DFT results

Compound & Case & Method & Remark & Total electron-impact ionization cross section at 8 eV [Å²] & Total electron-impact ionization cross section at 10 eV [Å²] & Total electron-impact ionization cross section at 12 eV [Å²] & Total electron-impact ionization cross section at 15 eV [Å²] & Total electron-impact ionization cross section at 20 eV [Å²] & Total electron-impact ionization cross section at 30 eV [Å²] \\
\hline
gaseous W(CO)4(NCMe) & name: (acetonitrile)tetracarbonyltungsten & binary-encounter-Bethe (BEB) theory on Hartree-Fock orbitals with an ωB97M-V threshold & not checked against measurements; its ionization threshold is unsure; Hartree-Fock's electronic state may differ from DFT's & 0.544 & 2.01 & 3.29 & 4.80 & 8.39 & 15.1 \\
gaseous SiH(OEt)2 & name: diethoxohydridosilicon & binary-encounter-Bethe (BEB) theory on Hartree-Fock orbitals with an ωB97M-V threshold & not checked against measurements & 0.0900 & 0.405 & 0.678 & 1.75 & 5.06 & 10.5 \\
gaseous WCp(CO) & name: carbonyl(cyclopentadienyl)tungsten & binary-encounter-Bethe (BEB) theory on Hartree-Fock orbitals with an ωB97M-V threshold & not checked against measurements; Hartree-Fock's electronic state may differ from DFT's; a ground state's spin is unsure & 0.279 & 0.945 & 2.20 & 4.01 & 7.54 & 12.9 \\
gaseous W(OMe)2 & name: dimethoxotungsten & binary-encounter-Bethe (BEB) theory on Hartree-Fock orbitals with an ωB97M-V threshold & not checked against measurements; Hartree-Fock's electronic state may differ from DFT's; a ground state's spin is unsure & 0.281 & 0.897 & 1.69 & 3.14 & 5.74 & 9.74 \\
gaseous Mo(CO)3(PMe3) & name: tricarbonyl(trimethylphosphine)molybdenum & binary-encounter-Bethe (BEB) theory on Hartree-Fock orbitals with an ωB97M-V threshold & not checked against measurements; Hartree-Fock's electronic state may differ from DFT's & 0.179 & 1.34 & 2.56 & 4.45 & 9.23 & 17.1 \\
gaseous NiCp2 & name: bis(cyclopentadienyl)nickel & binary-encounter-Bethe (BEB) theory on Hartree-Fock orbitals with an ωB97M-V threshold & not checked against measurements; its ionization threshold is unsure; Hartree-Fock's electronic state may differ from DFT's & 0.266 & 1.16 & 2.59 & 4.63 & 9.24 & 16.4 \\
gaseous IrCp(CO)(OH2) & name: aqua(carbonyl)(cyclopentadienyl)iridium & binary-encounter-Bethe (BEB) theory on Hartree-Fock orbitals with an ωB97M-V threshold & not checked against measurements; Hartree-Fock's electronic state may differ from DFT's & 0.515 & 1.29 & 2.71 & 4.85 & 8.99 & 15.5 \\
gaseous Ru(C2Me2)(CO)4 & name: (2-butyne)tetracarbonylruthenium & binary-encounter-Bethe (BEB) theory on Hartree-Fock orbitals with an ωB97M-V threshold & not checked against measurements; Hartree-Fock's electronic state may differ from DFT's & 0.00291 & 0.532 & 1.45 & 3.15 & 7.09 & 14.7 \\